Relaxed structures from a DFT study of Ga on Al's site next to interstitial O in Al2O3 (R-3c)

They can include metastable forms, forms that only their symmetry keeps from distorting, and reference structures, such as a clean host or a free molecule. Many lattices were held, and may come from another functional. Learned potentials proposed many of the starting structures, and made any amorphous part.

A supercell with the defect (75 Al, 1 Ga and 115 O atoms, charge +1, net moment 1 μB), relaxed in HSE06:
191
Lattice="4.7596 10.9917 -4.3321 7.1393 -9.6178 -4.3321 -11.8989 -1.374 -4.3321" pbc="T T T"
Al 0.01 -0.004 -11.078
Al 0.014 -2.765 -10.603
Al -2.378 1.379 -10.594
Al 2.382 1.362 -10.588
O -3.091 -2.867 -9.767
O -0.702 -1.27 -9.764
O 4.034 1.256 -9.752
O -3.108 2.874 -9.765
O -3.107 -5.389 -9.738
O -0.915 -4.131 -9.749
O 1.656 -2.863 -9.746
O 4.034 -1.265 -9.737
O -3.33 0.006 -9.733
O 1.46 -0.006 -9.743
O 6.224 -0.004 -9.745
O -0.736 1.243 -9.737
O 1.653 2.841 -9.742
O -0.922 4.087 -9.739
O -3.106 5.38 -9.75
Al -2.316 -1.387 -8.984
Al -4.76 -5.51 -8.899
Al 0.013 -5.503 -8.909
Al 2.384 -1.378 -8.902
Al 7.143 -1.382 -8.905
Al 0.004 2.725 -8.896
Al 4.762 2.745 -8.926
Al -4.75 2.872 -8.918
Al -2.401 6.849 -8.879
Al -4.892 0.277 -8.623
Al -4.756 -8.26 -8.423
Al -2.367 -4.157 -8.423
Al 2.397 -4.128 -8.425
Al 0.006 -0.009 -8.423
Al 4.756 -0.005 -8.426
Al 9.531 -0.005 -8.428
Al -2.363 4.122 -8.421
Al 2.375 4.106 -8.423
Al -4.757 8.246 -8.42
O -3.844 -1.807 -7.708
O -3.834 -9.627 -7.579
O -6.408 -8.364 -7.582
O -1.644 -8.367 -7.583
O -4.024 -6.793 -7.571
O 0.739 -6.77 -7.589
O -6.213 -5.509 -7.577
O -1.446 -5.513 -7.579
O 3.313 -5.503 -7.584
O -4.023 -4.301 -7.557
O 0.747 -4.254 -7.587
O 5.495 -4.236 -7.574
O -1.615 -2.661 -7.597
O -6.402 -2.643 -7.557
O 3.117 -2.637 -7.579
O 7.868 -2.635 -7.578
O 0.924 -1.38 -7.579
O 5.688 -1.367 -7.571
O 10.446 -1.375 -7.581
O -6.473 -0.05 -7.647
O -1.719 -0.144 -7.608
O 3.111 -0.115 -7.577
O 7.877 -0.115 -7.588
O 0.721 1.467 -7.573
O 5.484 1.492 -7.601
O 10.246 1.479 -7.571
O -4.039 1.61 -7.636
O -1.456 2.738 -7.58
O 3.295 2.741 -7.587
O 8.066 2.747 -7.598
O -6.227 2.776 -7.59
O 0.728 3.995 -7.576
O 5.472 4.025 -7.609
O -4.027 4.061 -7.593
O -6.411 5.612 -7.583
O -1.652 5.595 -7.564
O 3.109 5.601 -7.582
O -3.837 6.876 -7.573
O 0.927 6.853 -7.556
O -6.405 8.131 -7.585
O -1.654 8.112 -7.552
O -4.025 9.725 -7.578
O -4.343 -0.677 -7.235
Al -2.396 1.387 -6.754
Al 7.137 1.37 -6.827
Al -7.147 -6.876 -6.744
Al -2.365 -6.89 -6.738
Al 2.389 -6.875 -6.746
Al 0.055 -2.783 -6.747
Al 4.769 -2.751 -6.738
Al 9.52 -2.749 -6.744
Al -7.155 1.405 -6.732
Al 2.379 1.366 -6.735
Al -4.758 5.511 -6.736
Al -0.001 5.477 -6.725
Al 4.761 5.507 -6.746
Al -2.381 9.612 -6.732
Al -4.85 -2.96 -6.614
Al 2.389 -9.62 -6.252
Al 0.006 -5.509 -6.26
Al 4.767 -5.5 -6.258
Al 2.396 -1.376 -6.253
Al 7.139 -1.365 -6.257
Al -9.526 2.749 -6.255
Al -0.001 2.738 -6.251
Al -4.761 2.765 -6.269
Al 4.724 2.778 -6.296
Al 7.147 6.889 -6.269
Al -4.746 -5.587 -6.247
Al -7.149 -1.382 -6.244
Al -2.376 6.864 -6.239
Al 2.375 6.865 -6.245
Ga -2.259 -1.424 -6.079
O 6.392 2.765 -5.506
O 4.04 -9.733 -5.414
O 1.656 -8.136 -5.421
O 6.416 -8.14 -5.414
O -0.921 -6.88 -5.424
O 3.843 -6.872 -5.42
O -3.101 -5.635 -5.404
O 1.658 -5.612 -5.424
O 6.415 -5.616 -5.411
O -5.499 -4.104 -5.368
O -0.721 -4.01 -5.42
O 4.047 -4.012 -5.414
O -8.058 -2.758 -5.407
O -3.336 -2.813 -5.381
O 1.493 -2.768 -5.422
O 6.231 -2.737 -5.4
O -5.523 -1.563 -5.356
O -10.235 -1.482 -5.409
O -0.589 -1.492 -5.372
O 4.047 -1.485 -5.41
O -7.86 0.11 -5.417
O -3.115 0.128 -5.392
O 1.676 0.112 -5.406
O 6.406 0.169 -5.425
O -10.437 1.369 -5.413
O -5.673 1.357 -5.438
O -0.922 1.351 -5.422
O 3.843 1.387 -5.428
O -7.865 2.634 -5.416
O -3.108 2.633 -5.423
O 1.65 2.632 -5.414
O -5.482 4.233 -5.419
O -0.726 4.223 -5.41
O 4.02 4.248 -5.423
O -3.298 5.494 -5.406
O 1.455 5.491 -5.408
O 6.204 5.539 -5.429
O -0.727 6.75 -5.403
O 4.025 6.768 -5.418
O 1.656 8.355 -5.414
O 6.417 8.36 -5.414
O 3.844 9.617 -5.414
Al 4.764 -8.243 -4.579
Al 2.397 -4.134 -4.581
Al -9.512 0 -4.569
Al -4.78 -0.02 -4.558
Al 4.754 0.006 -4.582
Al -2.375 4.117 -4.573
Al 2.374 4.122 -4.572
Al 4.768 8.246 -4.576
Al -2.362 -4.163 -4.549
Al 0.047 0.029 -4.538
Al 2.375 -6.867 -4.103
Al 0.035 -2.753 -4.072
Al 4.763 -2.754 -4.093
Al -7.135 1.367 -4.091
Al -2.372 1.378 -4.081
Al 2.399 1.384 -4.089
Al 0.002 5.494 -4.082
Al 4.739 5.511 -4.095
Al -4.766 -2.766 -4.015
O 3.108 -5.386 -3.258
O 0.932 -4.121 -3.253
O -1.643 -2.858 -3.261
O -6.212 -0.009 -3.251
O -1.445 -0.007 -3.254
O 3.118 -2.86 -3.248
O -4.019 -1.269 -3.242
O 0.751 -1.26 -3.229
O 3.316 -0.001 -3.246
O -4.027 1.254 -3.25
O 0.744 1.266 -3.245
O -1.642 2.854 -3.25
O 3.103 2.871 -3.248
O 0.921 4.122 -3.242
O 3.101 5.387 -3.248
Al -2.365 -1.376 -2.398
Al 2.393 -1.374 -2.398
Al 0.006 2.748 -2.402
Al 0.015 -0.005 -1.912
